Simulation summary

Q: What does DFT (r2SCAN) give for Ca₃Au₇Sn₃ (P6₃/m, hexagonal)?
A: The average atomic basin volume of calcium from Bader analysis is 13.3 Å³, the average atomic basin volume of gold from Bader analysis is 24.8 Å³ and the average atomic basin volume of tin from Bader analysis is 23.2 Å³.

Task: estimate the hybrid DFT (HSE06) result for Ba2ZnSbO6 (Fm-3m).
Answer: theoretical bandgap 0.00 eV